Calculations on Si hopping along Si⁰-Si²⁺-O at a Si(111)/SiO2 interface, model A (entry 28: Si-Si 2.46 Å, Si-O-Si 136°) at -2.0% strain with HSE06 yield a formation energy referenced to the atom in crystalline Si of 2.52 eV and an energy difference for the hop (final minus initial) of 1.00 eV.
Calculations on the O–Si(IV)–O diffusion step for germanium at the model D interface between Si(110) and SiO₂ (around site 8, with Si–O–Si angles of 127° and 136°) with PET-MAD (a learned potential) yield a formation energy referenced to the atom in crystalline Si of 4.55 eV and a diffusion barrier of 0.0376 eV.
Calculations on P hopping along Si¹⁺-Si³⁺-O at a thick Si(001)/SiO2 interface, model C (entry 16: Si-Si 2.36 Å, Si-O-Si 139°) with r²SCAN (CP2K, on a learned potential's structure) yield a formation energy referenced to the atom in crystalline Si of 1.94 eV and an energy difference for the hop (final minus initial) of 1.81 eV.